DFT results

orthorhombic LiAgF₂ (Pmn2₁)
functional: PBE0@PBE
theoretical E_gap: 3.8 eV